Computed values

| Compound | Space group | System | Theory | Work function Φ [eV] |
|---|---|---|---|---|
| GeSi3C3Sn(010) surface | Amm2 | 13.8 Å thick layer | DFT-PBEsol | 4.91 |